Within ωB97M-V//ωB97X-D3(BJ), Cl⁻ formation from gas-phase SiHFClI⁻ by neutral loss of SiHFI (remark: not checked against measurements) is found to have a dissociation energy at 0 K of 1.98 eV.